the gas-phase silylation Ni(tmeda)Cl2 + Si2H6 → Ni(tmeda)(SiH3)Cl + SiH3Cl, tmeda: tetramethylethylenediamine by transition-state theory with Eckart tunneling on r2SCAN-D4//ωB97X-D3(BJ) (remark: not checked against measurements; needs a change of spin, so may be far slower) => singlet-channel log₁₀[k∞(100 °C)/(cm³ molecule⁻¹ s⁻¹)] -26.7, singlet-channel log₁₀[k∞(200 °C)/(cm³ molecule⁻¹ s⁻¹)] -24.4, singlet-channel log₁₀[k∞(300 °C)/(cm³ molecule⁻¹ s⁻¹)] -22.9, singlet-channel log₁₀[k∞(400 °C)/(cm³ molecule⁻¹ s⁻¹)] -21.8
amorphous SiO2 with 4.1 OH per nm², reaction O-[C6H15Si]* + HfCl4 → O-HfCl3* + [C6H15Si]Cl at a full inhibitor layer of butyl(dimethylamino)dimethylsilane (bound by SiMe2(nBu)(NMe2) + H* → SiC6H15* + C2H7N; 2.1 per nm²), 1.45 nm² cell, gas at 10 Pa by transition-state theory on r2SCAN+rVV10 (remark: not checked against measurements; one patch of a glass that a learned potential made; the slab has a lower form; with estimated vibrations) => base-10 logarithm of the per-site net rate in s⁻¹ at 150 °C, assuming no competing reactions -15.3, base-10 logarithm of the per-site net rate in s⁻¹ at 250 °C, assuming no competing reactions -12.5, base-10 logarithm of the per-site net rate in s⁻¹ at 350 °C, assuming no competing reactions -10.5